r²SCAN+rVV10 predicts that an orthorhombic Ag3Sn(001)/orthorhombic BeSiN2(100) stack (remark: this method failed a lab check: work of separation) has a work per unit area to separate the interface into two free surfaces of 1.80 J/m². r²SCAN+rVV10 gives Imm2 Cu2GeTe3(101) on P63/mmc K3Bi(10-10) a minimum distance across the interface d_min of 2.62 Å and a potential step due to the interface dipole of 2.31 eV.